Computed values

Calculations on a Ce_Sn center (6-fold site) in tetragonal Sn3N4 (space group I4_1/amd) (site fraction 1/12) with B3LYP yield a theoretical widest gap in the density of states around E_F of 1.837 eV and a theoretical energy gap between occupied and unoccupied states of 1.837 eV. Measurements on undoped Sn3N4 (γ, spinel, Fd-3m) find a band gap of 1.55 eV.